DFT results

Q: What does r2SCAN give for an O atom (bonded to 2 In, 1 Ga and 1 Zn; 3.54 Å from the defect) at interstitial H (charge -1; as H on metal; nearest metals Ga at 1.7 Å, Zn at 1.7 Å, Zn at 2.8 Å, Ga at 3.1 Å and Zn at 3.2 Å) in amorphous InGaZnO₄ (a-InGaZnO₄) (remark: not checked against measurements; a learned potential made the glass; usually not the lowest form at this charge; without the cell's charged background, about 0.2 eV higher per unit of positive charge; with the core hole its sign may differ)?
A: The initial-state O 1s binding-energy shift (relative to its element's mean in the defect-free film) is -0.42 eV and the initial-state O 1s binding-energy shift (relative to the same atom without the defect) is 0.01 eV.